- Ta2NbCo9 [P-3m1]: revTPSS calculated band gap 0.00 eV